Computed values

1. InCl(OH)2(g) dissociating to InCl(OH)(g) and OH(g): PBE0-D3(BJ)//ωB97X-D3(BJ) (remark: not checked against measurements) bond dissociation energy at 0 K 3.34 eV
2. RuAl (Pm-3m), in uniaxial strain normal to (100), lateral lattice held: r2SCAN meta-GGA (remark: run without spin, though a magnetic state lies lower at the highest stress; past the first instability in r2SCAN) strain energy (at 18% tensile strain) 317.7 meV/atom, strain energy (at 21% tensile strain) 409.0 meV/atom, strain energy (at 24% tensile strain) 503.4 meV/atom, strain energy (at 27% tensile strain) 597.2 meV/atom, strain energy (at 30% tensile strain) 689.7 meV/atom
3. surface reaction CuH* + H* = Cu* + H2* on the (111) facet of Cu: optB88-vdW//rev-vdW-DF2 (remark: the same calculation in rev-vdW-DF2 missed its lab check) activation barrier from the separately adsorbed reactants 0.71 eV
4. the reaction Cu(P(CH3)3)(Cp)* → Cu(P(CH3)3)* + (Cp)* on Al-terminated θ-CuAl2(001): RPBE//rev-vdW-DF2 (remark: the saddle has no imaginary mode on a rigid slab) activation barrier from the adsorbed reactant 0.01 eV, energy of the transition state relative to the gas-phase reactant -0.46 eV
5. cubic Mo3Al (Pm-3n), interstitial Al, near-⟨011⟩ Al-Mo split interstitial on the Mo site: RPBE + dilute-defect thermodynamics (remark: not checked against measurements) effective (Arrhenius) formation energy at 300 °C (stoichiometric crystal) 6.60 eV, effective (Arrhenius) formation energy at 300 °C (0.2 at.% excess Al) 5.67 eV, effective (Arrhenius) formation energy at 300 °C (0.2 at.% excess Mo) 7.53 eV
6. Si(110) with an adlayer of H, band of the Si-H stretch of SiH bonded to Ge and two Si (one mode per cell) at the reacting site after the step H* + H* → H2(g) (at two bonded surface atoms (Ge-H and Ge-H)), 1.3 nm² per periodic cell: rev-vdW-DF2 (remark: not checked against measurements; the product may have lower forms) infrared intensity (per cell, field normal to the surface) 11 km/mol
7. polar orthorhombic (Pca21) HfO2 with Ca on 3.12% of the cation sites and compensating vacancies on 1.56% of the O sites, (111) film at -3% biaxial strain, one quasi-random Hf31CaO63 cell: DFT (PBEsol) (remark: not checked against measurements) mean static permittivity (at fixed strain) 21.4, static permittivity normal to the film (at fixed strain) 23.8, mean optical permittivity 5.09, static permittivity along the long axis a (at fixed strain) 18.7, static permittivity along b (at fixed strain) 22.3, static permittivity along the polar axis c (at fixed strain) 23.3
8. a-InGaZnO (In:Ga:Zn = 1:1:4), O atom (bonded to 2 Ga and 1 Zn; 2.61 Å from the defect) at interstitial H (charge -1; as H on metal; nearest metals Ga at 1.6 Å, Zn at 2.6 Å, Zn at 2.9 Å, Zn at 3.0 Å and Zn at 3.0 Å): HSE06 on r2SCAN geometries (remark: such values missed their lab check; a learned potential made the glass; usually not the lowest form at this charge) quadrupole coupling C_Q of ¹⁷O 6.20 MHz
9. Cl at the Σ17 (530)[001] symmetric tilt grain boundary in bcc Mo, most stable interstitial site, one solute atom per 0.87 nm²: r2SCAN meta-GGA (remark: this method missed its lab check) segregation energy from a substitutional site in bulk Mo (negative if bound) -1.82 eV
10. NH adsorbed on Ru(0001) precovered with 5.9 NH per nm², 1.02 nm² cell: r2SCAN+rVV10//rev-vdW-DF2 (remark: the same calculation in rev-vdW-DF2 missed its lab check on clean surfaces) formation energy (against NH3(g) and H2(g)) -0.27 eV, change in adsorption energy from the clean surface (positive if weaker) 0.59 eV
11. low-density amorphous structure of InGaZnO4 at 5.24 grams per cubic centimetre, Ga atom (bonded to 4 O; 3.31 Å from the defect) at an O vacancy holding one H (charge +1; as H on metal; the missing O was bonded to 2 Ga and 1 Zn; nearest metals Ga at 1.8 Å, Ga at 1.9 Å, Zn at 2.6 Å, Zn at 3.0 Å and Zn at 3.2 Å): HSE06 on r2SCAN geometries (remark: such values missed their lab check; a learned potential made the glass) quadrupole coupling C_Q of ⁷¹Ga -5.9 MHz
12. a Si dangling bond (backed by two Si and one O) near the interface of Al2O3 on Si(001), 0.6 Å into the Si from interface 1, the upper (001) face of Si against Al2O3, total charge 0, reaction: Si• + H2O → Si-OH + H: RPBE (remark: one path at one site in one model; the released atom ends up bonded, not free; an end point may not be fully relaxed; the path dips below its start; not checked against measurements) reaction energy (final less initial state) -0.31 eV
13. Zn/1H-WSe2 free-standing monolayer with a four-Se vacancy cluster made of two adjacent empty columns (one Zn atom): r2SCAN+rVV10 (remark: not checked against measurements) barrier to pass through the sheet from where it lands 1.06 eV
14. bare NiAl(110), C atom (bonded to H and 2 C, and to Ni of the surface; one of 2 alike) of intact adsorbed thiophene, coverage 1.08 per nm²: r2SCAN+rVV10 bond length C-H 1.09 Å, shortest bond length C-C 1.41 Å, longest bond length C-C 1.48 Å, bond length C-Ni (to the surface) 2.09 Å, height above the adsorbate-free surface's top heavy atom 1.9 Å
15. a-InGaZnO (In:Ga:Zn = 2:2:1), In atom (bonded to 6 O at 2.11 to 2.24 Å), pristine structure from quench run 2: r2SCAN meta-GGA (remark: such values missed their lab check, which had only other elements; a learned potential made the glass) quadrupole coupling C_Q of ¹¹⁵In 135 MHz, field-gradient asymmetry η 0.45
16. rutile-type TiO2 with 2 Hf substituted for Ti per 8 formula units, one quasirandom arrangement, vanishing stress tensor, sp. gr. P1: DD-PBE0 on r2SCAN+rVV10 geometries (remark: not checked against measurements) calculated band gap 3.5 eV
17. A15 Mo3Ge (Pm-3n), structure optimized with r2SCAN: PBEsol + Boltzmann transport with a constant relaxation time (remark: the same calculation in r2SCAN missed its lab check on Hall coefficients for a constant mean free path; the mean Hall coefficient's sign depends on the scattering that is assumed) ordinary weak-field Hall coefficient at 295 K (negative if electron-like) 0.247 ×10⁻¹⁰ m³/C
18. a shorted capacitor of tetragonal (P42/nmc) HfO2 (100) between Mo(110) electrodes, 8 cation planes thick, clamped to the polar phase's lattice, pseudocubic indices, fourfold axis in the plane along the polar phase's long axis, bcc Mo strained to fit the film, abrupt single-domain model: PBEsol on r2SCAN+rVV10 geometries (remark: not checked against measurements) energy relative to the same capacitor with a polar film 68 meV per formula unit, part of the energy relative to the polar capacitor that comes from the two interfaces and the field -0.15 J/m²
19. the gas-phase reaction CoI → Co + I: ωB97M(2)//PBE0-D3(BJ) (remark: spin-orbit coupling is treated only roughly) bond dissociation enthalpy at 298 K 258.1 kJ/mol
20. rutile-type TiO2 with 1 Ge substituted for Ti per 8 formula units, (110) epitaxial film at a biaxial misfit strain of +2%, C2/m phase: DD-PBE0 on r2SCAN+rVV10 geometries (remark: not checked against measurements; for one orientation of the dopants) calculated band gap 3.1 eV
21. reaction Hf(Cp)* → Hf(cyclo[CCHCHCHCH])* + H* on Si-terminated HfSi(210) (axes b < c < a): RPBE//rev-vdW-DF2 activation barrier from the adsorbed reactant 1.07 eV
22. elementary step SiBr3I* → SiBr3* + I* on Si-terminated MoSi2(10-11) (hexagonal phase): RPBE//rev-vdW-DF2 (remark: the surface itself rearranges) energy of the transition state relative to the gas-phase reactant 0.76 eV
23. Heusler Pd2ScAl (Fm-3m), r2SCAN structure: r2SCAN with spin–orbit coupling + Boltzmann transport with a constant relaxation time (remark: the same calculation in r2SCAN missed its lab check on Hall coefficients for a constant mean free path; the lattice has imaginary phonons at 295 K in one or more functionals) ordinary weak-field Hall coefficient at 295 K (negative if electron-like) 0.572 ×10⁻¹⁰ m³/C
24. bare monoclinic ZrO2(-111), Cl atom (bonded to 2 Zr of the surface) of reacted SiCl4 (split into Cl3Si (on O and Zr) and Cl (on Zr)), coverage 0.75 per nm²: r2SCAN on r2SCAN+rVV10 geometries (remark: other products may be lower) Bader charge of Cl (ground state) -0.72 e, Bader charge of Cl (with the core hole, counting its charge) 0.00 e, adsorbate's gain of Bader electrons with the core hole (which overstates the charge transfer) 0.23